DFT results

Compound; System; Functional; Remark; Result
bulk diffusion of O in fcc Ir; -; PBEsol; the same calculation in r2SCAN missed its lab check; activation energy including any defect formation 2.65 eV
Be diffusing along the Σ11 (113)[1-10] STGB of fcc Rh; -; RPBE; the same calculation in r2SCAN missed its lab check; "activation energy including any defect formation (along [1-10]) 2.26 eV; activation energy including any defect formation (along [33-2]) 2.60 eV; activation energy in the easiest direction minus the bulk's -0.52 eV; activation energy in the easiest direction minus the bulk's, plus the segregation energy -0.74 eV"
H diffusion along the Σ11 (113)[1-10] symmetric tilt grain boundary in bcc Mo; -; RPBE; the same calculation in r2SCAN missed its lab check; "activation energy including any defect formation (along [1-10]) 0.30 eV; activation energy including any defect formation (along [33-2]) 1.09 eV; activation energy in the easiest direction minus the bulk's 0.14 eV; activation energy in the easiest direction minus the bulk's, plus the segregation energy -0.73 eV"
silicon diffusion along the Σ=5 (001) twist boundary of face-centred cubic Al; -; RPBE; the same calculation in r2SCAN missed its lab check; "activation energy including any defect formation (along [310]) 0.81 eV; activation energy including any defect formation (along [-130]) 0.71 eV; activation energy in the easiest direction minus the bulk's -0.40 eV; activation energy in the easiest direction minus the bulk's, plus the segregation energy -0.60 eV"
Si diffusion along the [1-100] symmetric tilt boundary with a (11-22) boundary plane in hcp Ru; -; r2SCAN; this method missed its lab check; "activation energy including any defect formation (along [1-100]) 3.74 eV; activation energy including any defect formation (along [11-2-3]) 3.52 eV; activation energy in the easiest direction minus the bulk's -0.80 eV; activation energy in the easiest direction minus the bulk's, plus the segregation energy -1.13 eV"
Zr diffusion along the coincidence interface between Ru (0001) and the Ti-terminated (111) face of TiN; 16:13 supercell match, relative rotation 13.9°, with the strain (0.3% and 0.3%) applied to TiN; RPBE; "the same calculation in r2SCAN missed its lab check; an idealized interface"; "activation energy including any defect formation (along [2-1-10]) 3.65 eV; activation energy including any defect formation (along [01-10]) 3.65 eV; activation energy in the easiest direction minus the bulk's -0.78 eV; activation energy in the easiest direction minus the bulk's, plus the segregation energy -1.07 eV"
H diffusion along the coincidence interface of Rh(111) with β-Si₃N₄(0001); 25:3 supercell match, relative rotation 30°, with the strain (2% and 2%) applied to Si₃N₄; r2SCAN; "this method missed its lab check; an idealized interface"; "activation energy including any defect formation (along [-101]) 0.73 eV; activation energy including any defect formation (along [1-21]) 0.73 eV; activation energy in the easiest direction minus the bulk's 0.35 eV; activation energy in the easiest direction minus the bulk's, plus the segregation energy -0.40 eV"
C diffusion along the Σ7 (111) twist grain boundary in fcc Cu; -; RPBE; the same calculation in r2SCAN missed its lab check; "activation energy including any defect formation (along [3-2-1]) 0.70 eV; activation energy including any defect formation (along [14-5]) 0.70 eV; activation energy in the easiest direction minus the bulk's -0.35 eV; activation energy in the easiest direction minus the bulk's, plus the segregation energy -0.81 eV"
C diffusion along the Cu(111)/O-terminated α-quartz SiO₂(0001) coincidence interface; 4:1 supercell match, relative rotation 0°, with the strain (2.8% and 2.8%) applied to SiO₂; PBEsol; "the same calculation in r2SCAN missed its lab check; an idealized interface"; "activation energy including any defect formation (along [-101]) 1.01 eV; activation energy including any defect formation (along [1-21]) 1.01 eV; activation energy in the easiest direction minus the bulk's -0.19 eV; activation energy in the easiest direction minus the bulk's, plus the segregation energy -1.13 eV"
fluorine diffusion along the [001]-tilt Σ13 (510) symmetric grain boundary in bcc W; -; PBEsol; the same calculation in r2SCAN missed its lab check; "activation energy including any defect formation (along [001]) 0.63 eV; activation energy including any defect formation (along [1-50]) 3.43 eV; activation energy in the easiest direction minus the bulk's -0.41 eV; activation energy in the easiest direction minus the bulk's, plus the segregation energy -3.87 eV"
F diffusion along the coincidence interface of Rh(111) with bcc Ta(110); near-coincidence match 6:5, rotated through 19.5°, Ta layer strained in plane by -0.4% and -2.4%; PBEsol; "the same calculation in r2SCAN missed its lab check; an idealized interface; metastable, as the host can rebuild around the defect"; activation energy including any defect formation (along [1-21]) 2.24 eV
Cu diffusion along the coincidence interface of Rh(111) with N-terminated TiN(111); matched at 16:13 surface cells, rotated by 13.9°, TiN strained by -0.4% and -0.4%; RPBE; "the same calculation in r2SCAN missed its lab check; an idealized interface"; "activation energy including any defect formation (along [-101]) 1.71 eV; activation energy including any defect formation (along [1-21]) 1.71 eV; activation energy in the easiest direction minus the bulk's -1.50 eV; activation energy in the easiest direction minus the bulk's, plus the segregation energy -1.96 eV"